First-principles data

amorphous Al2O3 between W(110) electrodes, Al atom (bonded to 4 O at 1.77 to 1.85 Å; 3.6 Å into the amorphous Al2O3 from the electrode's outer plane) in a stack; PBEsol ΔSCF on r2SCAN geometries (remark: atoms' shifts narrowly missed their lab check; one small model of the interface; the stack has a lower, rebuilt form; the oxide's binding energies are probably too high); BE(Al 2p) from the Fermi level after calibration against a single measured line 75.65 eV
C adatom overlayer on Al/Ni-terminated NiAl(110), 0.94 nm² cell; RPBE//rev-vdW-DF2 (remark: not checked against measurements; the surface itself rearranges); mean energy of formation per adsorbate from CH4(g) and H2(g) at 6.4 per nm² 3.09 eV; mean energy of formation per adsorbate from CH4(g) and H2(g) at 8.5 per nm² 3.17 eV
amorphous InGaZnO4, O atom (bonded to 3 In, 1 Ga and 1 Zn; 3.94 Å from the defect) at an O vacancy (charge +2; the missing O was bonded to 1 In, 1 Ga and 2 Zn; nearest metals Zn at 1.9 Å, Ga at 2.1 Å, Zn at 2.5 Å, In at 3.0 Å and Ga at 3.1 Å); r2SCAN (remark: such values missed their lab check; a learned potential made the glass); oxygen-17 quadrupolar coupling C_Q 2.20 MHz; electric-field-gradient (EFG) asymmetry η 0.39
reaction BH3* + Cl* → BH2* + HCl* on Mo(110) precovered with 8.9 Cl per nm², 1.12 nm² cell; harmonic transition-state theory on optB88-vdW//rev-vdW-DF2 (remark: the same calculation in rev-vdW-DF2 missed its lab check on clean surfaces' barriers; the layer rearranges into a higher form than its reference, and a lower one may exist); log10 of the forward rate constant in s⁻¹ at 200 °C, per site at unit coverages 2.5; log10 of the forward rate constant in s⁻¹ at 300 °C, per site at unit coverages 4.5; log10 of the forward rate constant in s⁻¹ at 400 °C, per site at unit coverages 5.9; log10 of the site-normalized backward rate constant in s⁻¹ at unit coverages, 300 °C 4.6
interstitial Cu in a-SiCN:H with 39 at.% H, charge 0, mean over cells' lowest sites; r2SCAN (remark: the glass is a bond-switching model); QTAIM charge of Cu 0.36 e; total spin magnetic moment 1 Bohr magnetons
GaCl3/Rh(111), clean surface, coverage 1.01 per nm², intact; r2SCAN+rVV10 (remark: at best metastable, as a reacted form is lower in r2SCAN+rVV10); shortest Cl-Rh bond length between adsorbate and surface 2.40 Å; shortest Ga-Rh bond length between adsorbate and surface 2.38 Å; largest Δd(Ga-Cl) on adsorption 0.275 Å
Cl atom elimination from FeCl2(CO)2 upon gas-phase electron capture to leave the FeCl(CO)2⁻ anion; PBE0-D3(BJ)//ωB97X-D3(BJ) (remark: not checked against measurements); thermochemical threshold at 0 K 1.23 eV
In1 La1 Rh1 (P-62m), r2SCAN structure; LAK; ρλ along the a axis at constant λ 23.4 ×10⁻¹⁶ Ω m²; c-axis ρ₀λ figure of merit in the constant-mean-free-path approximation 12.4 ×10⁻¹⁶ Ω m²; resistivity-mean free path product ρλ in the constant-λ approximation (from the orientationally averaged conductivity) 18.1 ×10⁻¹⁶ Ω m²
In4 K1 (I4/mmm), r2SCAN structure; HSE06; ρλ along the a axis at constant λ 17.6 ×10⁻¹⁶ Ω m²; c-axis ρ₀λ figure of merit in the constant-mean-free-path approximation 68.0 ×10⁻¹⁶ Ω m²; resistivity-mean free path product ρλ in the constant-λ approximation (from the orientationally averaged conductivity) 23.4 ×10⁻¹⁶ Ω m²
fluorinated cubic bixbyite In2O3(111), with 3.4 bridging F per nm², after replacing 0.6 O per nm² by 2 F each, reaction O(surface) + F2(g) → 2 F(surface) + 1/2 O2(g), 1.78 nm² cell; r2SCAN+rVV10 (remark: not checked against measurements); mean energy change of the reaction on going from zero to this coverage -4.78 eV
16-formula-unit rutile TiO2 cell containing 3 Ga in place of Ti and 1 more in interstitial positions, lowest arrangement found, stress-free, space group P1, the ideal rutile cell's axes a ≤ b, single domain at 0 K and fixed strain; LDA (remark: the same calculation in r2SCAN+rVV10 missed its lab check; the rutile cell can't hold a distortion that may lower it; undoped rutile TiO2 comes out much too soft); minimum principal static relative permittivity 36.4; principal static dielectric constant ε2 (ε1 ≤ ε2 ≤ ε3) 46.3; static dielectric constant κ along the highest-permittivity principal axis 52.4
hydroxyl-terminated α-Al2O3(0001), 15.3 bridging OH per nm², reaction Ru(chd)(CO)3 → Ru(chd)(CO)2* + CO (neutral ligand's displacement; chd = 1,3-cyclohexadiene), 1.37 nm² cell; ωB97M-V//r2SCAN+rVV10 (remark: not checked against measurements); adsorption energy before reaction, E(adsorbed) − E(separated) -0.80 eV; energy of the separated products relative to the separated reactants 1.16 eV; energy of the separated products relative to the separated reactants, at the best site found 0.28 eV; pre-desorption reaction energy, from separated reactants to adsorbed products 0.91 eV; desorption energy E_des (gaseous product) 0.24 eV
the gas-phase dissociative electron attachment e⁻ + SiHMe(OEt)2 → SiMe(OEt)2⁻ + H; B2GP-PLYP-D3(BJ)//ωB97X-D3(BJ) (remark: not checked against measurements); thermochemical threshold at 0 K 2.91 eV
Al3Ni (Pnma), interstitial O; r2SCAN + defect scattering theory (remark: not checked against measurements); orientationally averaged specific residual resistivity (dilute limit) 27.0 μΩ cm per at.%; dilute-limit defect resistivity per at.% for current along a 27.8 μΩ cm per at.%; Δρ0,b/c in the dilute limit 22.9 μΩ cm per at.%; specific residual resistivity along the c axis (dilute limit) 30.1 μΩ cm per at.%
transition state for formation of Ti(SiH3)I3 and SiH3I from TiI4 and Si2H6 by homogeneous vapor-phase silylation, singlet path; ωB97X-D3(BJ); unsigned imaginary frequency νi 212 cm⁻¹; titanium–hydrogen interatomic distance for the additional bond joining the reactants 2.12 Å; Mayer bond order of the additional Ti–H bond between the two reactants 0.21; titanium–silicon interatomic distance for the additional bond joining the reactants 2.89 Å; Mayer bond order of the additional Ti–Si bond between the two reactants 0.28; Hirshfeld group charge Q of the atoms originating from the first reactant -0.04 e
gas-phase DEA pathway of Zr(OH)4 with Zr(OH)3⁻ as the ionic fragment and OH as the neutral fragment; PBE0-D3(BJ)//ωB97X-D3(BJ) (remark: not checked against measurements); thermochemical threshold at 0 K 5.01 eV
elementary step OCHNCHO* + O* → OCHNCO* + OH* on Cu(111); harmonic transition-state theory on optB88-vdW//rev-vdW-DF2 (remark: the same calculation in rev-vdW-DF2 missed its lab check on barriers); log10 of the forward rate constant in s⁻¹ at 200 °C, per site at unit coverages -2.1; log10 of the forward rate constant in s⁻¹ at 300 °C, per site at unit coverages 0.6; log10 of the forward rate constant in s⁻¹ at 400 °C, per site at unit coverages 2.5; log10 of the site-normalized backward rate constant in s⁻¹ at unit coverages, 300 °C 3.2
third transition state in the aqueous cleavage of the Sn-O bond of Sn(OH)3-OZn(OH)(H2O)2 (a cluster model of an oxide of In, Ga, Zn or Sn, such as IGZO or ITO) by HF, 3 further explicit waters, etchant at 1 mol/L, a path on which the metal first binds the new group; at this point: Sn-O breaks; ωB97M-V/SMD//B3LYP-D4; Sn-O WBO (bond to leaving group) 0.04; charge of the central Sn in Knizia's intrinsic atomic orbital scheme 2.00 e; IAO partial charge of the leaving oxygen atom -0.85 e
Ga2O3 in the amorphous phase, Ga atom (bonded to 5 O; 3.32 Å from the defect) at interstitial H (charge -1; as H on metal; nearest metals Ga at 1.5 Å, Ga at 3.0 Å, Ga at 3.1 Å, Ga at 3.1 Å and Ga at 3.2 Å); LAK on r2SCAN geometries (remark: such values missed their lab check; a learned potential made the glass; usually not the lowest form at this charge); C_Q (e²qQ/h) of ⁷¹Ga 14.5 MHz
dissociation step [Mo(OH)3(H2O)3]⁺ = [Mo(OH)4(H2O)2] + H⁺ (aqueous); ωB97M-V/SMD//B3LYP-D4 with no outer waters and a literature proton hydration energy (remark: this method missed its lab check; the method's mean absolute error on like measurements is 4.1 log units); pKa value at 25 °C 1.8; ΔrG° at 25 °C 10.2 kJ/mol
4H-SiC (P6_3mc), F(C) defect, 4H polytype, hexagonal (h) C site, charge +3, no free-carrier scattering, 1e20 defects/cm³, averaged over directions; r2SCAN + T-matrix and Boltzmann transport (remark: this method missed its lab check on dopants that give free carriers; the defect's scattering is probably a little low; rough, as a distortion around the defect is nearly unstable); κph at T = 200 K 282 W/m-K; κph at T = 400 K 135 W/m-K; κph at T = 600 K 93.3 W/m-K
H-saturated Si(100)-2×1 (two H per dimer, one on each Si), band of the Si-H stretch of SiH bonded to three Si (8 modes per cell), 1.2 nm² cell; PBEsol (remark: not checked against measurements; rough, from few k-points); infrared band strength per cell, summed over the two in-plane axes 150 km/mol
gas-phase reaction BMe2(nPr) → BHMe2 + propene; PBE0-D3(BJ)//ωB97M-V (remark: the same calculation in ωB97M-V missed its lab check; the saddle lies below the separated products); one-step enthalpic barrier at 298 K 124.9 kJ/mol
shorted MIM capacitor with a wurtzite AlN(0001) layer and SrNbO3(001) electrodes (NbO2 termination), 8 cation planes thick, cubic perovskite SrNbO3 strained to fit the film, abrupt single-domain model; TASK on r2SCAN+rVV10 geometries (remark: the same calculation in HSE06 missed its lab check; the electrode is strained by up to 5.7%; an electrode reconstructed); φBn at the interface where P points from the electrode into the film 3.15 eV; electron Schottky barrier height with polarization pointing toward the interface 2.68 eV; hole SBH at the interface on the tail side of the polarization vector 2.84 eV; EF − EV at the interface that the polarisation points towards 3.32 eV
2H-WS2 (P6_3/mmc), Sr(W) defect; r2SCAN+rVV10; Bader charge of the Sr atom in charge state 0 1.29 e; Bader charge of the Sr atom in charge state -1 1.27 e
a-SiO2 terminated by OH at an areal density of 4.1 nm⁻², band of the antisymmetric Si-O stretch of O bonded to two Si (one mode per cell) at the reacting site after the step O-H* + Si(nPr)Cl3 → O-Si(nPr)Cl2* + HCl, 1.5 nm² cell; PBEsol (remark: not checked against measurements; one small patch, and a learned potential made the glass; the product may have lower forms; rough, from few k-points); infrared band strength per cell, summed over the two in-plane axes 370 km/mol
gas-phase reaction BMe2(StBu) → BMe2 + StBu; CCSD(T)//PBE0-D3(BJ) (remark: not checked against measurements); bond dissociation enthalpy at 298 K 438.0 kJ/mol
HCl-induced Sn–O bond scission in Sn(OH)3-OSi(OH)3 (a cluster representing tin silicate) in water, 3 further explicit waters, etchant at 1 mol/L, its parts already together, a path on which the metal first binds the new group; ωB97M-V/C-PCM//B3LYP-D4 (remark: this method missed its lab check; includes the metal's uptake of water; the metal may hold too few waters; forms with a further bridge, which can be much lower, were left out); free energy of the pre-reaction complex with respect to the isolated reactants at 25 °C -77.1 kJ/mol; G(TS1) − G(separated reactants) for Sn–Cl formation at 25 °C -39.2 kJ/mol; relative free energy ΔG of IM1 at 25 °C (bond still intact, new ligand other than water at the metal centre, separated reactants taken as zero) -102.6 kJ/mol; free energy of the second transition state (2 hydrogen transfers) with respect to the isolated reactants at 25 °C -61.0 kJ/mol; ΔG(IM2) relative to isolated reactants (bond unbroken, new metal-bound group other than H₂O, T = 25 °C) -68.6 kJ/mol; Gibbs energy ΔG of the Sn–O bond-breaking transition state TS3 at 25 °C referenced to infinitely separated reactants -44.5 kJ/mol
hydroxylated (001) surface of monoclinic HfO2 with 7.6 bridging OH groups per nm², surface O atom (bonded to 2 Hf, and to Ta of the adsorbate; 0.1 Å above the adsorbate-free surface's top heavy atom; one of 2 alike) beside the adsorbed product of the step O-H* + TaCl5 → O-TaCl4* + HCl, coverage 0.95 per nm²; HSE06 ΔSCF on r2SCAN+rVV10 geometries (remark: its lab check passed, but had no case like this; the product may have lower forms); O 1s binding energy (referenced to the vacuum level of the adsorbate-free surface, calibrated to one measured line) 535.56 eV; O 1s CLS relative to the substrate component 0.25 eV
amorphous phase of In-Ga-Zn-O with 1:2:1 cation stoichiometry, Ga atom (bonded to 4 O; 3.38 Å from the defect) at interstitial H (charge +1; as a hydroxyl; nearest metals Zn at 2.4 Å, Zn at 2.5 Å, Zn at 2.7 Å, Ga at 3.1 Å and Ga at 3.1 Å); LAK on r2SCAN geometries (remark: such values missed their lab check; a learned potential made the glass); C_Q (e²qQ/h) of ⁷¹Ga 18.7 MHz
gas-phase reaction Rh(acac)(chd) → Rh(acac) + chd, acac: acetylacetonato, chd: 1,3-cyclohexadiene; CCSD(T)//PBE0-D3(BJ) (remark: not checked against measurements; a ground state's spin is unsure); bond dissociation enthalpy at 298 K 335.0 kJ/mol
gaseous RuS2, name: ruthenium disulfide; ωB97M-V//ωB97X-D3(BJ) (remark: a ground state's spin is unsure; spin-contaminated); ΔE for cation relaxation from the neutral equilibrium structure to a rearranged structure -1.39 eV